Calculated properties

Calculations on orthorhombic SrZn$_2$ (Imma) with r²SCAN yield a mean on site force constant (Sr) of 60 N/m and a mean on site force constant (Zn) of 46 N/m. With r²SCAN, we obtain for monoclinic AgPS$_3$ (C2/m) a mean on site force constant (Ag) of 34 N/m, a mean on site force constant (P) of 351 N/m and a mean on site force constant (S) of 153 N/m. Calculations on trigonal MgPdF$_6$ (P$\bar{3}$1c) with r²SCAN yield a mean on site force constant (Mg) of 161 N/m, a mean on site force constant (Pd) of 786 N/m and a mean on site force constant (F) of 161 N/m. Calculations on tetragonal Ta$_4$FeP (P4/mcc) with r²SCAN yield a mean on site force constant (Ta) of 188 N/m, a mean on site force constant (Fe) of 155 N/m and a mean on site force constant (P) of 189 N/m. With r2SCAN+U, we obtain for hexagonal CeBr$_3$ (P6$_3$/m) a mean on site force constant (Ce) of 93 N/m and a mean on site force constant (Br) of 60 N/m. With r2SCAN+rVV10, we obtain for monoclinic Ba$_3$Zn$_2$P$_4$ (C2/m) a mean on site force constant (Ba) of 75 N/m, a mean on site force constant (Zn) of 75 N/m and a mean on site force constant (P) of 103 N/m. Calculations on monoclinic GaWMoO$_6$ (Pc) with r2SCAN+U yield a mean on site force constant (Ga) of 242 N/m, a mean on site force constant (W) of 502 N/m, a mean on site force constant (Mo) of 424 N/m and a mean on site force constant (O) of 236 N/m. Calculations on orthorhombic SrLaAuSe$_2$S (Cmcm) with r2SCAN+rVV10 yield a mean on site force constant (Sr) of 54 N/m, a mean on site force constant (La) of 120 N/m, a mean on site force constant (Au) of 47 N/m, a mean on site force constant (Se) of 86 N/m and a mean on site force constant (S) of 92 N/m. With r2SCAN+U, we obtain for orthorhombic PbMn$_2$SnO$_8$ (Cmmm) a mean on site force constant (Pb) of 381 N/m, a mean on site force constant (Mn) of 373 N/m, a mean on site force constant (Sn) of 412 N/m and a mean on site force constant (O) of 222 N/m. Calculations on orthorhombic In$_2$SiF$_6$ (Fmmm) with r2SCAN+rVV10 yield a mean on site force constant (In) of 42 N/m, a mean on site force constant (Si) of 598 N/m and a mean on site force constant (F) of 167 N/m. With r²SCAN, we obtain for tetragonal CuGaSiSe$_4$ (I$\bar{4}$) a mean on site force constant (Cu) of 62 N/m, a mean on site force constant (Ga) of 151 N/m, a mean on site force constant (Si) of 235 N/m and a mean on site force constant (Se) of 143 N/m. Calculations on Fe3C-type Pt$_3$Si with r²SCAN yield a mean on site force constant (Pt) of 154 N/m and a mean on site force constant (Si) of 175 N/m. Calculations on monoclinic VS$_3$ (P2$_1$/m) with r2SCAN+rVV10 yield a mean on site force constant (V) of 236 N/m and a mean on site force constant (S) of 174 N/m. With r2SCAN+rVV10, we obtain for cubic Fr$_2$NaCmBr$_6$ (Fm$\bar{3}$m) a mean on site force constant (Fr) of 15 N/m, a mean on site force constant (Na) of 40 N/m, a mean on site force constant (Cm) of 148 N/m and a mean on site force constant (Br) of 47 N/m. With r2SCAN+U, we obtain for Sr3Mn2O7 (I4/mmm) a mean on site force constant (Sr) of 134 N/m, a mean on site force constant (Mn) of 366 N/m and a mean on site force constant (O) of 169 N/m. Calculations on monoclinic C$_8$H$_{14}$O$_{12}$Sr$_2$ (P2$_1$/c) with r2SCAN+rVV10 yield a mean on site force constant (Sr) of 126 N/m, a mean on site force constant (H) of 247 N/m, a mean on site force constant (C) of 826 N/m and a mean on site force constant (O) of 456 N/m. Calculations on tetragonal Zn$_2$VO(PO$_4$)$_2$ (I4cm) with r2SCAN+U yield a mean on site force constant (Zn) of 177 N/m, a mean on site force constant (V) of 547 N/m, a mean on site force constant (P) of 1022 N/m and a mean on site force constant (O) of 351 N/m. With r²SCAN, we obtain for Gd3NiAlS7 (P63) a mean on site force constant (Gd) of 119 N/m, a mean on site force constant (Ni) of 88 N/m, a mean on site force constant (Al) of 222 N/m and a mean on site force constant (S) of 123 N/m. Calculations on Ag2In2SeS3 (C2) with r2SCAN+rVV10 yield a mean on site force constant (Ag) of 48 N/m, a mean on site force constant (In) of 154 N/m, a mean on site force constant (Se) of 124 N/m and a mean on site force constant (S) of 131 N/m. With r²SCAN, we obtain for orthorhombic Pb$_2$Sb$_2$O$_7$ (Ima2) a mean on site force constant (Pb) of 95 N/m, a mean on site force constant (Sb) of 520 N/m and a mean on site force constant (O) of 192 N/m. Calculations on Mg3Ta2Al18 (Fd-3m) with r²SCAN yield a mean on site force constant (Mg) of 44 N/m, a mean on site force constant (Ta) of 327 N/m and a mean on site force constant (Al) of 103 N/m. Calculations on NbS$_3$-HP (P2$_1$/m) with r2SCAN+rVV10 yield a mean on site force constant (Nb) of 294 N/m and a mean on site force constant (S) of 164 N/m. With r²SCAN, we obtain for monoclinic Ba$_3$Sr$_2$Si$_2$N$_6$ (C2/c) a mean on site force constant (Ba) of 89 N/m, a mean on site force constant (Sr) of 125 N/m, a mean on site force constant (Si) of 469 N/m and a mean on site force constant (N) of 209 N/m. With r²SCAN, we obtain for MgZnO2 (P3m1) a mean on site force constant (Mg) of 181 N/m, a mean on site force constant (Zn) of 179 N/m and a mean on site force constant (O) of 198 N/m. With r²SCAN, we obtain for orthorhombic KLiO (Cmce) a mean on site force constant (K) of 45 N/m, a mean on site force constant (Li) of 104 N/m and a mean on site force constant (O) of 109 N/m. With r²SCAN, we obtain for trigonal BiScIrO$_6$ (P$\bar{3}$1c) a mean on site force constant (Bi) of 114 N/m, a mean on site force constant (Sc) of 216 N/m, a mean on site force constant (Ir) of 689 N/m and a mean on site force constant (O) of 183 N/m. With r²SCAN, we obtain for hexagonal K$_3$ScSi$_2$O$_7$ (P6$_3$/mmc) a mean on site force constant (K) of 55 N/m, a mean on site force constant (Sc) of 247 N/m, a mean on site force constant (Si) of 736 N/m and a mean on site force constant (O) of 282 N/m. With r²SCAN, we obtain for anticotunnite Li$_2$S a mean on site force constant (Li) of 47 N/m and a mean on site force constant (S) of 93 N/m. With r²SCAN, we obtain for monoclinic Sr$_3$P$_{14}$ (P2$_1$/c) a mean on site force constant (Sr) of 47 N/m and a mean on site force constant (P) of 176 N/m. Calculations on monoclinic ScAlO$_3$ (P2$_1$/m) with r²SCAN yield a mean on site force constant (Sc) of 279 N/m, a mean on site force constant (Al) of 382 N/m and a mean on site force constant (O) of 253 N/m. Calculations on Ca3Mn2Si3O12 (I41/a) with r2SCAN+U yield a mean on site force constant (Ca) of 150 N/m, a mean on site force constant (Mn) of 313 N/m, a mean on site force constant (Si) of 667 N/m and a mean on site force constant (O) of 272 N/m. Calculations on orthorhombic CrVO$_5$ (Pnma) with r2SCAN+U yield a mean on site force constant (Cr) of 949 N/m, a mean on site force constant (V) of 408 N/m and a mean on site force constant (O) of 262 N/m.